Compound & Symmetry & System & measured & Theory & Remark & Result \\
\hline
Ga$_{2}$TeS$_{5}$ & #1 & - & - & PBEsol & doubtful: two programs disagree under PBEsol & volume 25.5 Å³/atom \\
InBiO$_{4}$ & #15 & - & - & PBEsol & - & elastic Debye temperature 344.9 K \\
TaPt & #129 & - & - & SCAN & - & density of states within about 0.2 eV of the Fermi level 0.433 states/eV per atom; mean Fermi velocity 5.938 10⁵ m/s \\
Ni$_{2}$AuAl & #123 & - & - & WC & - & volume 12.8 Å³/atom \\
Fr2Ga2Bi2O & C2/m & - & - & HSE06 & - & density 7.146 g/cm³; mean distance to the nearest neighbour 2.592 Å; lattice constant a 13.20 Å; lattice constant b 4.585 Å; lattice constant c 9.159 Å; β of the conventional cell 121.3 ° \\
Ba$_{2}$CaRuSe$_{6}$ & #87 & - & - & PBEsol+SOC & - & net magnetic moment 0.02 μB/atom \\
YScCu & #107 & - & - & SevenNet-l3i5 (machine-learned potential) & - & bulk modulus 53 GPa \\
TaNb$_{2}$N$_{3}$ & #8 & - & - & HSE06 & doubtful: it includes the strain energy of another functional's geometry & formation energy -1.29 eV/atom \\
Li2PtO3 & C2/m & at 5 GPa & - & r2SCAN & - & volume 8.9 Å³/atom \\
ZnTe & P63mc & at 4 GPa & ZnTe (zincblende, F-43m) at ambient pressure: band gap = 2.3 eV & evGW0@r2SCAN & - & theoretical band gap 2.95 eV \\
SrZnOTe & #186 & - & - & PBEsol & - & theoretical smallest direct gap 1.894 eV \\
HfV$_{3}$CN$_{3}$ & #38 & - & - & SevenNet-l3i5 (machine-learned potential) & - & bulk modulus 265 GPa \\